Computed values

r2SCAN meta-GGA predicts that NaCdIrH6 (F-43m) has a minimum optical phonon frequency ω_min at the Γ point (imaginary modes negative) of 68.81 cm⁻¹, an average ε∞ of 4.602, an orientationally averaged refractive index in the long-wavelength limit of 2.145 and an optical anisotropy Δn (ne − no) of 0.000.
MS-B86bl gives TiMoP (Pmmn) (remark: doubtful: it includes the strain energy of another functional's geometry) a ΔEf of -0.72 eV/atom.
DFT (PBEsol) predicts that LaCo2Sn2B (P4/mmm) (on the lattice of LaCo2Ga2B) has a N(E) within ~0.2 eV of EF of 0.722 states/eV per atom, a spin polarisation near the Fermi level of -53.77 % and a highest spin moment of any atom of 0.544 μ_B.
r²SCAN+SOC gives GaGeSb (P-3m1) a N(E) within ~0.2 eV of EF of 0.047 states/eV per atom.